Relaxed structures from a DFT study of Fe on Y's site in Y2O3 (Ia-3)

They can include metastable forms and reference structures, such as a clean host or a free molecule. Learned potentials proposed many of the starting structures, and made any amorphous part.

A periodic cell (FeO96Y63, net moment 5 μB), relaxed in HSE06:
160
Lattice="0 -10.6089 -10.6089 -10.6089 10.6089 0 10.6089 0 -10.6089" pbc="T T T"
O 6.811 -6.699 -20.176
O 9.69 -9.216 -19.898
O 1.321 -0.92 -19.826
Y 7.61 -5.308 -18.57
Y -2.248 -0.018 -18.614
Y 5.292 -2.648 -18.225
Y 0.021 2.631 -18.239
O 9.236 -6.359 -17.417
O 3.922 -4.257 -17.404
O 1.387 1.044 -17.388
O 6.353 -6.794 -17.297
O 1.043 -3.799 -17.309
O -1.036 -1.491 -17.327
O 6.789 -3.923 -16.964
O 3.802 -1.374 -16.968
O -1.486 1.377 -16.998
Y 7.961 -7.615 -15.927
Y 5.304 -5.305 -15.915
Y 2.649 -2.999 -15.917
Y -2.651 -2.3 -15.928
Y 0.001 0.001 -15.917
Y 2.657 2.305 -15.909
O 3.816 -6.687 -14.867
O -1.493 -3.928 -14.871
O 9.117 -3.921 -14.868
O 1.484 -1.381 -14.87
O -3.811 1.377 -14.872
O 4.255 -3.821 -14.533
O -4.261 -1.494 -14.537
O 6.351 -1.493 -14.53
O 1.042 1.487 -14.531
O -1.043 3.809 -14.538
O 3.91 -9.567 -14.408
O 6.687 -6.355 -14.43
O 1.378 -4.262 -14.422
O -1.383 -1.045 -14.437
O 3.929 1.043 -14.419
Y 5.302 -7.961 -13.609
Y -0.003 -2.655 -13.614
Y -2.299 -5.319 -13.261
Y 2.994 -5.318 -13.258
Y -3.004 -0.004 -13.265
Y 2.302 -0.001 -13.262
Y -2.305 5.299 -13.266
Y 7.63 -0.021 -13.241
Y -0.017 -8.005 -12.858
Y -5.318 -2.652 -12.91
Y 5.3 -2.657 -12.915
Y 0.001 2.652 -12.911
O 1.378 -6.389 -12.096
O -3.927 -4.262 -12.103
O 6.689 -4.259 -12.103
O -6.717 -1.037 -12.1
O 3.922 -1.042 -12.096
O -1.381 1.04 -12.101
O 1.381 4.26 -12.093
O 4.251 -6.808 -11.983
O -1.044 -3.828 -11.993
O 1.041 -1.492 -11.991
O -4.26 1.484 -11.99
O 6.389 1.486 -11.986
O 4.263 3.812 -11.986
O -1.044 6.778 -11.996
O 3.81 -3.929 -11.654
O -3.827 -1.384 -11.654
O 6.779 -1.387 -11.654
O 1.492 1.381 -11.651
O -1.487 3.921 -11.651
O -1.49 -6.718 -11.646
O 1.394 -9.288 -11.529
Y 2.632 -7.63 -10.589
Y 0.002 -5.308 -10.609
Y 5.305 -5.305 -10.61
Y -2.654 -3.005 -10.614
Y 2.652 -2.302 -10.609
Y -8.004 -2.249 -10.628
Y -5.307 0 -10.609
Y 0.001 0 -10.61
Y 5.309 -0.001 -10.611
Y 8.005 2.248 -10.591
Y -2.651 2.301 -10.61
Y 2.656 3.004 -10.605
Y -0.001 5.308 -10.61
Y -2.631 7.629 -10.63
O -1.392 9.288 -9.69
O 1.488 -3.922 -9.568
O -1.491 -1.382 -9.569
O -6.778 1.386 -9.565
O 3.828 1.383 -9.565
O -3.809 3.928 -9.566
O 1.491 6.717 -9.573
O 1.045 -6.779 -9.223
O -4.261 -3.812 -9.233
O -6.387 -1.487 -9.233
O 4.261 -1.484 -9.229
O -1.04 1.491 -9.228
O 1.045 3.827 -9.226
O -4.25 6.807 -9.236
O -1.38 -4.261 -9.126
O 1.382 -1.041 -9.118
O -3.921 1.041 -9.123
O 6.718 1.036 -9.119
O -6.688 4.258 -9.117
O 3.928 4.262 -9.116
O -1.376 6.388 -9.123
Y 0.019 8.004 -8.362
Y 0 -2.652 -8.308
Y -5.298 2.657 -8.304
Y 5.319 2.652 -8.31
Y 2.306 -5.3 -7.953
Y -7.629 0.02 -7.978
Y -2.301 0 -7.958
Y 3.005 0.004 -7.955
Y -2.993 5.317 -7.961
Y 2.3 5.318 -7.958
Y 0.005 2.655 -7.605
Y -5.301 7.96 -7.61
O -3.928 -1.044 -6.8
O 1.384 1.044 -6.782
O -1.376 4.262 -6.798
O -6.685 6.354 -6.789
O -3.909 9.566 -6.811
O 1.045 -3.81 -6.681
O -1.041 -1.487 -6.688
O -6.35 1.493 -6.689
O 4.262 1.493 -6.682
O -4.254 3.82 -6.687
O -9.115 3.92 -6.351
O -3.814 6.687 -6.353
O 3.812 -1.377 -6.347
O -1.483 1.38 -6.349
O 1.494 3.927 -6.348
Y 0.001 -5.305 -5.305
Y -2.656 -2.305 -5.31
Y -5.304 0 -5.305
Y 0 -0.001 -5.302
Y 5.305 0 -5.305
Y 2.652 2.3 -5.291
Y -2.648 2.999 -5.302
Y -5.303 5.305 -5.304
Y 0.001 5.304 -5.305
Y -7.96 7.615 -5.292
O -3.801 1.373 -4.251
O -6.788 3.922 -4.255
O 1.487 -1.377 -4.221
O 1.037 1.49 -3.892
O -1.042 3.798 -3.91
O -6.351 6.794 -3.923
O -1.386 -1.045 -3.831
O -3.921 4.256 -3.815
O -9.235 6.358 -3.802
Y -0.02 -2.632 -2.98
Y -5.291 2.648 -2.994
Y 2.249 0.018 -2.605
Y -7.609 5.307 -2.649
O -1.32 0.919 -1.393
O -9.689 9.216 -1.322
O -6.81 6.699 -1.043
Fe 0 0 -0.001
Y -5.304 5.304 -0.001

A periodic cell (FeO96Y63, charge -1, net moment 4 μB), relaxed in HSE06:
160
Lattice="0 -10.6089 -10.6089 -10.6089 10.6089 0 10.6089 0 -10.6089" pbc="T T T"
O 6.797 -6.69 -20.173
O 9.563 -9.12 -19.827
O 1.362 -1.019 -19.761
Y 7.608 -5.311 -18.57
Y -2.266 -0.005 -18.607
Y 5.296 -2.647 -18.223
Y 0 2.629 -18.241
O 9.23 -6.351 -17.408
O 3.922 -4.26 -17.407
O 1.385 1.046 -17.389
O 6.348 -6.797 -17.296
O 1.043 -3.809 -17.301
O -1.031 -1.488 -17.289
O 6.788 -3.925 -16.962
O 3.806 -1.377 -16.964
O -1.48 1.381 -16.948
Y 7.962 -7.612 -15.919
Y 5.302 -5.306 -15.916
Y 2.647 -3 -15.92
Y -2.647 -2.296 -15.922
Y -0.001 0.004 -15.915
Y 2.655 2.305 -15.915
O 3.811 -6.687 -14.87
O -1.489 -3.924 -14.869
O 9.112 -3.928 -14.873
O 1.491 -1.381 -14.864
O -3.814 1.379 -14.868
O 4.257 -3.818 -14.536
O -4.259 -1.49 -14.532
O 6.349 -1.495 -14.535
O 1.049 1.491 -14.526
O -1.043 3.812 -14.533
O 3.919 -9.565 -14.424
O 6.682 -6.352 -14.428
O 1.38 -4.26 -14.424
O -1.381 -1.044 -14.42
O 3.927 1.043 -14.421
Y 5.297 -7.961 -13.61
Y -0.001 -2.654 -13.612
Y -2.293 -5.317 -13.258
Y 2.997 -5.311 -13.257
Y -3.004 -0.002 -13.262
Y 2.304 0 -13.261
Y -2.306 5.307 -13.263
Y 7.639 -0.003 -13.235
Y -0.001 -8.004 -12.872
Y 5.306 -2.653 -12.916
Y -5.312 -2.65 -12.906
Y 0.001 2.653 -12.912
O 1.38 -6.345 -12.091
O -3.921 -4.262 -12.099
O 6.681 -4.263 -12.107
O -6.679 -1.034 -12.1
O 3.919 -1.046 -12.099
O -1.38 1.041 -12.1
O 1.382 4.257 -12.1
O 4.258 -6.799 -11.988
O -1.041 -3.816 -11.99
O 1.042 -1.49 -11.989
O -4.257 1.49 -11.99
O 6.354 1.481 -11.99
O 4.261 3.812 -11.989
O -1.048 6.781 -11.995
O 1.495 -9.224 -11.658
O 3.812 -3.925 -11.653
O -3.812 -1.382 -11.651
O 6.781 -1.385 -11.658
O 1.49 1.38 -11.65
O -1.49 3.919 -11.655
O -1.487 -6.689 -11.644
Fe 0.002 -10.608 -10.608
Y 2.631 -7.634 -10.61
Y 0.004 -5.311 -10.609
Y 5.305 -5.305 -10.61
Y -2.652 -3.005 -10.611
Y -8.002 -2.265 -10.622
Y 2.654 -2.303 -10.609
Y -5.309 -0.001 -10.607
Y 0.001 0 -10.61
Y 5.31 0.001 -10.612
Y -2.653 2.303 -10.61
Y 8.003 2.264 -10.597
Y 2.653 3.004 -10.608
Y -0.003 5.31 -10.61
Y -2.63 7.633 -10.609
O 1.491 -3.919 -9.564
O -1.489 -1.381 -9.569
O -6.78 1.385 -9.561
O 3.813 1.381 -9.568
O -3.811 3.924 -9.566
O 1.488 6.688 -9.575
O -1.495 9.223 -9.56
O 1.049 -6.782 -9.224
O -4.26 -3.813 -9.23
O -6.353 -1.481 -9.229
O 4.259 -1.49 -9.229
O -1.041 1.49 -9.23
O 1.042 3.815 -9.229
O -4.257 6.798 -9.231
O -1.381 -4.258 -9.119
O 1.381 -1.042 -9.119
O -3.918 1.045 -9.12
O 6.68 1.033 -9.119
O -6.68 4.262 -9.113
O 3.922 4.261 -9.12
O -1.379 6.345 -9.128
Y 0 -2.654 -8.307
Y 5.313 2.649 -8.313
Y -5.305 2.653 -8.304
Y 0.002 8.004 -8.347
Y 2.307 -5.307 -7.956
Y -7.638 0.003 -7.984
Y -2.303 -0.001 -7.958
Y 3.005 0.001 -7.957
Y -2.996 5.31 -7.962
Y 2.294 5.316 -7.961
Y 0.002 2.653 -7.607
Y -5.296 7.961 -7.609
O -3.926 -1.043 -6.798
O 1.382 1.043 -6.799
O -1.379 4.259 -6.795
O -6.681 6.352 -6.791
O -3.918 9.564 -6.795
O 1.044 -3.813 -6.686
O -1.047 -1.492 -6.693
O -6.348 1.494 -6.684
O 4.26 1.489 -6.687
O -4.255 3.817 -6.683
O 3.815 -1.38 -6.351
O -1.49 1.381 -6.355
O 1.49 3.924 -6.35
O -9.111 3.927 -6.346
O -3.81 6.686 -6.349
Y 0.001 -5.305 -5.305
Y -2.654 -2.306 -5.304
Y -5.304 0 -5.305
Y 0.002 -0.004 -5.304
Y 5.305 0 -5.305
Y 2.648 2.296 -5.297
Y -2.646 2.999 -5.299
Y -5.301 5.305 -5.303
Y 0.001 5.304 -5.305
Y -7.961 7.611 -5.3
O 1.481 -1.382 -4.271
O -3.805 1.377 -4.256
O -6.787 3.925 -4.257
O 1.032 1.487 -3.93
O -1.042 3.809 -3.918
O -6.347 6.797 -3.924
O -1.384 -1.047 -3.83
O -3.92 4.259 -3.812
O -9.229 6.351 -3.811
Y 0.001 -2.63 -2.978
Y -5.295 2.646 -2.996
Y 2.267 0.004 -2.612
Y -7.607 5.31 -2.65
O -1.362 1.019 -1.459
O -9.561 9.119 -1.393
O -6.796 6.689 -1.046
Y -5.304 5.304 -0.001

A periodic cell (FeO96Y63, charge -1, net moment 4 μB), relaxed in HSE06:
160
Lattice="0 -10.6089 -10.6089 -10.6089 10.6089 0 10.6089 0 -10.6089" pbc="T T T"
O 6.789 -6.69 -20.167
O 9.541 -9.122 -19.824
O 1.388 -1.053 -19.73
Y 7.605 -5.308 -18.563
Y -2.298 -0.005 -18.579
Y 5.302 -2.651 -18.221
Y -0.008 2.652 -18.225
O 9.222 -6.351 -17.396
O 3.924 -4.265 -17.404
O 1.38 1.047 -17.408
O 6.346 -6.8 -17.29
O 1.045 -3.817 -17.297
O -1.035 -1.49 -17.295
O 6.788 -3.929 -16.955
O 3.811 -1.381 -16.966
O -1.493 1.378 -16.947
Y 7.947 -7.617 -15.906
Y 5.299 -5.318 -15.909
Y 10.607 -5.3 -15.907
Y 2.651 -3.005 -15.919
Y -2.645 -2.306 -15.919
Y 0 0 -15.919
Y 2.65 2.302 -15.918
O 3.809 -6.709 -14.861
O -1.482 -3.918 -14.869
O 9.117 -3.928 -14.87
O 1.493 -1.38 -14.872
O -3.841 1.37 -14.869
O 4.262 -3.82 -14.537
O -4.246 -1.504 -14.535
O 6.342 -1.494 -14.538
O 1.044 1.489 -14.533
O -1.049 3.81 -14.531
O 3.872 -9.649 -14.401
O 6.673 -6.366 -14.414
O 1.388 -4.255 -14.428
O -1.377 -1.04 -14.425
O 3.921 1.04 -14.426
Y 5.266 -7.988 -13.604
Y 0.001 -2.655 -13.613
Y -2.294 -5.314 -13.255
Y 3.004 -5.308 -13.256
Y -3.004 -0.005 -13.265
Y 2.302 -0.002 -13.263
Y 7.602 -0.002 -13.261
Y -2.306 5.306 -13.264
Y 0.047 -8.002 -12.895
Y -5.307 -2.655 -12.921
Y 5.304 -2.655 -12.913
Y -0.001 2.651 -12.912
O 1.389 -6.299 -12.095
O -3.924 -4.262 -12.091
O 6.685 -4.261 -12.102
O -6.682 -1.047 -12.131
O 3.921 -1.045 -12.103
O -1.381 1.041 -12.103
O 1.382 4.255 -12.103
O 4.27 -6.791 -11.989
O -1.047 -3.805 -11.987
O 1.044 -1.489 -11.993
O -4.258 1.489 -11.995
O 6.336 1.486 -11.99
O 4.258 3.811 -11.989
O -1.044 6.795 -11.994
O 3.819 -3.922 -11.651
O -3.818 -1.379 -11.655
O 6.787 -1.385 -11.654
O 1.489 1.379 -11.655
O -1.488 3.922 -11.655
O -1.493 -6.681 -11.638
O 1.341 -9.076 -11.441
Y 2.631 -7.598 -10.598
Y -0.001 -5.305 -10.608
Y -2.656 -2.999 -10.608
Y -7.966 -2.288 -10.639
Y 2.65 -2.305 -10.608
Y -5.326 0.014 -10.627
Y -0.001 -0.002 -10.608
Y 5.303 -0.002 -10.609
Y -2.652 2.298 -10.61
Y 7.967 2.297 -10.611
Y 2.651 2.999 -10.607
Y -5.303 5.299 -10.608
Y 0.003 5.308 -10.614
Y 5.305 5.302 -10.609
Y -2.646 7.609 -10.609
O 1.491 -3.912 -9.557
O -1.488 -1.379 -9.566
O -6.779 1.392 -9.554
O 3.81 1.378 -9.564
O -3.808 3.92 -9.566
O 1.493 6.682 -9.574
O -1.497 9.215 -9.558
O 1.036 -6.755 -9.198
O -4.264 -3.818 -9.226
O -6.341 -1.48 -9.241
O 4.261 -1.497 -9.234
O -1.041 1.489 -9.231
O 1.042 3.811 -9.232
O -4.253 6.79 -9.229
O -1.387 -4.252 -9.11
O 1.381 -1.042 -9.125
O -3.921 1.041 -9.128
O 6.675 1.036 -9.118
O -6.67 4.278 -9.094
O 3.922 4.255 -9.119
O -1.376 6.339 -9.124
Y -0.001 -2.646 -8.296
Y 5.301 2.642 -8.298
Y -5.3 2.652 -8.305
Y 0.005 7.962 -8.317
Y -7.61 0.003 -7.972
Y 3.001 -0.003 -7.952
Y -2.993 5.298 -7.957
Y 2.299 5.302 -7.958
Y 2.302 -5.297 -7.948
Y -2.299 0 -7.949
Y 0.006 2.644 -7.601
Y -5.299 7.95 -7.612
O -3.926 -1.046 -6.796
O 1.381 1.029 -6.806
O -1.374 4.259 -6.792
O -6.677 6.349 -6.786
O -3.924 9.554 -6.795
O 1.046 -3.809 -6.675
O -1.048 -1.488 -6.681
O -6.348 1.491 -6.683
O 4.263 1.472 -6.675
O -4.249 3.81 -6.682
O 3.817 -1.396 -6.365
O -1.496 1.383 -6.353
O 1.496 3.921 -6.355
O -3.807 6.678 -6.351
O -9.122 3.925 -6.337
Y -2.644 -2.305 -5.303
Y -5.306 -0.002 -5.309
Y 0.017 0.03 -5.25
Y 2.616 2.273 -5.268
Y -2.638 3.001 -5.292
Y -5.298 5.296 -5.306
Y 0.005 5.29 -5.293
Y -7.945 7.61 -5.294
Y -5.325 10.584 -5.297
O 1.52 -1.369 -4.268
O -3.819 1.378 -4.262
O -6.794 3.918 -4.262
O 0.948 1.599 -4.012
O -1.065 3.843 -3.915
O -6.337 6.777 -3.925
O -1.386 -1.052 -3.809
O -3.93 4.258 -3.806
O -9.223 6.353 -3.81
Y 0.027 -2.62 -2.987
Y -5.305 2.649 -3.002
Fe -7.974 10.241 -2.894
Y -7.605 5.303 -2.653
O -1.409 1.032 -1.5
O -9.53 9.093 -1.396
O -6.792 6.681 -1.05
Y 0.043 0.006 -0.061

A periodic cell (FeO96Y63, charge -2, net moment 5 μB), relaxed in HSE06:
160
Lattice="0 -10.6089 -10.6089 -10.6089 10.6089 0 10.6089 0 -10.6089" pbc="T T T"
O 6.794 -6.69 -20.175
O 9.563 -9.123 -19.827
O 1.358 -1.015 -19.768
Y 7.613 -5.312 -18.57
Y -2.271 -0.007 -18.608
Y 5.297 -2.646 -18.228
Y -0.003 2.631 -18.245
O 9.229 -6.35 -17.405
O 3.921 -4.258 -17.406
O 1.384 1.049 -17.39
O 6.349 -6.797 -17.295
O 1.042 -3.812 -17.301
O -1.033 -1.488 -17.289
O 6.787 -3.926 -16.963
O 3.808 -1.378 -16.964
O -1.479 1.381 -16.949
Y 7.962 -7.616 -15.918
Y 5.302 -5.306 -15.916
Y 2.646 -2.995 -15.922
Y -2.648 -2.3 -15.921
Y 0 0.003 -15.916
Y 2.655 2.31 -15.916
O 3.812 -6.686 -14.869
O -1.488 -3.924 -14.868
O 9.114 -3.928 -14.873
O 1.49 -1.381 -14.862
O -3.817 1.38 -14.868
O 4.255 -3.818 -14.536
O -4.259 -1.488 -14.532
O 6.35 -1.492 -14.535
O 1.05 1.49 -14.527
O -1.043 3.814 -14.533
O 3.92 -9.565 -14.427
O 6.682 -6.353 -14.429
O 1.38 -4.26 -14.427
O -1.381 -1.046 -14.421
O 3.927 1.043 -14.423
Y 5.296 -7.962 -13.606
Y 0 -2.654 -13.607
Y -2.297 -5.317 -13.258
Y 2.992 -5.309 -13.256
Y -2.999 -0.001 -13.262
Y 2.31 0.001 -13.26
Y -2.311 5.307 -13.263
Y 7.645 -0.001 -13.236
Y -0.002 -8.007 -12.877
Y -5.311 -2.651 -12.91
Y 5.307 -2.653 -12.921
Y 0 2.653 -12.917
O 1.379 -6.346 -12.092
O -3.921 -4.262 -12.097
O 6.68 -4.262 -12.105
O -6.679 -1.036 -12.1
O 3.92 -1.047 -12.098
O -1.38 1.042 -12.097
O 1.382 4.256 -12.1
O 4.258 -6.795 -11.989
O -1.043 -3.818 -11.989
O 1.043 -1.488 -11.989
O -4.257 1.489 -11.99
O 6.358 1.481 -11.989
O 4.262 3.815 -11.989
O -1.051 6.782 -11.994
O 1.497 -9.222 -11.662
O 3.815 -3.925 -11.653
O -3.813 -1.382 -11.653
O 6.782 -1.385 -11.661
O -1.489 3.919 -11.657
O -1.486 -6.691 -11.647
O 1.487 1.38 -11.65
Y 2.633 -7.638 -10.612
Y 0.003 -5.312 -10.608
Y 5.305 -5.305 -10.61
Y -2.653 -3 -10.61
Y -8.004 -2.27 -10.626
Y 2.653 -2.308 -10.61
Y -5.31 -0.001 -10.607
Y 0.001 0 -10.61
Y 5.311 0 -10.612
Y -2.652 2.308 -10.609
Y 8.005 2.269 -10.593
Y 2.654 2.999 -10.609
Y -0.002 5.311 -10.611
Y -2.632 7.638 -10.607
O 1.49 -3.92 -9.562
O -1.486 -1.381 -9.569
O -6.781 1.384 -9.558
O 3.814 1.381 -9.566
O -3.814 3.924 -9.566
O 1.488 6.69 -9.572
O -1.495 9.222 -9.558
O 1.052 -6.783 -9.225
O -4.26 -3.816 -9.23
O -6.356 -1.481 -9.23
O 4.258 -1.49 -9.229
O -1.042 1.488 -9.23
O 1.044 3.817 -9.23
O -4.256 6.795 -9.23
O -1.381 -4.256 -9.119
O 1.381 -1.043 -9.122
O -3.919 1.046 -9.121
O 6.68 1.036 -9.119
O -6.679 4.262 -9.114
O 3.922 4.261 -9.122
O -1.378 6.345 -9.128
Y 0.001 -2.653 -8.302
Y 5.312 2.65 -8.309
Y -5.306 2.652 -8.298
Y 0.003 8.006 -8.342
Y 2.312 -5.308 -7.956
Y -7.644 0 -7.983
Y -2.308 -0.001 -7.959
Y 3 0 -7.957
Y -2.991 5.308 -7.963
Y 2.298 5.316 -7.961
Y 0.001 2.654 -7.612
Y -5.295 7.961 -7.613
O -3.926 -1.044 -6.796
O 1.382 1.045 -6.798
O -1.379 4.259 -6.792
O -6.681 6.353 -6.79
O -3.919 9.564 -6.792
O 1.044 -3.815 -6.686
O -1.049 -1.49 -6.692
O -6.349 1.492 -6.684
O 4.26 1.487 -6.687
O -4.254 3.818 -6.683
O 3.818 -1.38 -6.351
O -1.489 1.38 -6.357
O 1.489 3.924 -6.351
O -3.811 6.685 -6.35
O -9.113 3.928 -6.346
Y 0.001 -5.305 -5.305
Y -2.653 -2.311 -5.303
Y -5.304 0 -5.305
Y 0.001 -0.004 -5.303
Y 5.305 0 -5.305
Y 2.649 2.3 -5.298
Y -2.645 2.994 -5.297
Y -5.301 5.305 -5.303
Y 0.001 5.304 -5.305
Y -7.961 7.616 -5.301
O 1.48 -1.381 -4.27
O -3.807 1.377 -4.255
O -6.786 3.925 -4.256
O 1.034 1.487 -3.93
O -1.04 3.812 -3.919
O -6.348 6.796 -3.924
O -1.383 -1.049 -3.829
O -3.92 4.258 -3.813
O -9.228 6.35 -3.814
Y 0.004 -2.632 -2.974
Y -5.296 2.645 -2.991
Y 2.272 0.006 -2.611
Y -7.612 5.311 -2.649
O -1.357 1.013 -1.45
O -9.563 9.123 -1.392
O -6.793 6.689 -1.045
Fe -0.001 -0.001 -0.001
Y -5.304 5.304 -0.001
